DFT results

With r2SCAN+D3(BJ), we obtain for a (010) slab of SrCl$_2$ (strontium chloride) (Pnnm) (16.6 Å film) a calculated bandgap energy of 5.76 eV. In the lab, bulk SrCl2 (Fm-3m) shows a band gap of 7.5 eV.
With PBEsol, we obtain for α-quartz germanium dioxide (P3$_2$21) a calculated bandgap energy of 3.37 eV. As measured, it has a band gap of 6.6 eV (hexagonal, quartz type).
With vdW-DF2, we obtain for the (10-10) surface of wurtzite CdS (P63mc) (10.9 Å film) a calculated bandgap energy of 1.49 eV. Experimentally, bulk CdS (P63mc) has a band gap of 2.4 eV (295 K).
With r2SCAN, we obtain for La$_4$CrWO$_{12}$ (Amm2) a calculated bandgap energy of 2.67 eV.
With HSE06, we obtain for a (010) slab of KHS (potassium hydrosulfide) (P2$_1$/m) (9.7 Å film) a calculated bandgap energy of 4.21 eV.
Calculations on a (001) slab of rutile hafnium oxide (P4$_2$/mnm) (4.8 Å film) with HSE06@PBE yield a calculated bandgap energy of 4.11 eV. When HfO2 (phase not stated) is measured, the band gap is 6.0 eV (gate dielectric).
With LDA, we obtain for a (010) slab of ordered PtGe$_{0.5}$Si$_{0.5}$ (Pmc2$_1$) (18.3 Å film) a calculated bandgap energy of 0.00 eV.
Calculations on GeS$_2$ (germanium disulfide) (P4$_2$/nmc) with HSE06@PBE yield a calculated bandgap energy of 2.15 eV. In experiments on GeS2 (phase not stated), the band gap is 3.4 eV.